DFT results

## germanium, phosphorus–gallium complex (P_Ge–Ga_Ge), at the measured lattice, charge 0, atom: P with 3 Ge at 2.40 Å and 1 Ga at 2.41 Å, part of the defect
HSE06 ΔSCF on r2SCAN geometries results
remark: such values missed their lab check, which had only other elements; one k-point can split like atoms by about 0.3 eV
core-level P 2p binding-energy shift (relative to P on Ge's site at charge +1): -0.49 eV

## indium phosphide, vacancy–beryllium complex (V_P–Be_In), charge 0, atom: P with 1 Be at 2.14 Å and 3 In at 2.57 to 2.58 Å, 2.1 Å from the defect
HSE06 ΔSCF on r2SCAN geometries results
remark: such values missed their lab check, which had only other elements; one k-point can split like atoms by about 0.3 eV
core-level P 2p binding-energy shift (relative to the perfect crystal): -0.10 eV

## zinc-blende GaP (F-43m), Mg on Ga's site next to Si on Ga's site, charge 0, atom: P with 1 Si at 2.24 Å, 2 Ga at 2.37 Å and 1 Mg at 2.50 Å, 2.2 Å from the defect
HSE06 ΔSCF on r2SCAN geometries results
remark: such values missed their lab check, which had only other elements; one k-point can split like atoms by about 0.3 eV
core-level P 2p binding-energy shift (relative to the perfect crystal): -0.04 eV

## tetragonal hafnium silicate (I41/amd), phosphorus–lanthanum complex (P_Si–La_Hf), charge -2, atom: P with 3 O at 1.57 Å and 1 Si at 2.30 Å, part of the defect
PBEsol ΔSCF on r2SCAN geometries results
remark: such values missed their lab check, which had only other elements
core-level P 2p binding-energy shift (relative to P on Si's site at charge +1): -2.97 eV

## α-quartz GeO2 (P3121), P on Ge's site next to a vacancy of Ge, charge -3, atom: P with 4 O at 1.47 to 1.60 Å, part of the defect
PBEsol ΔSCF on r2SCAN geometries results
remark: such values missed their lab check, which had only other elements
core-level P 2p binding-energy shift (relative to P on Ge's site at charge +1): -3.54 eV